Simulation summary

formula & symmetry & theory & E_form [eV per atom] \\
\hline
tetragonal cesium calcium phosphate & I4̄ & r2SCAN & -2.75 \\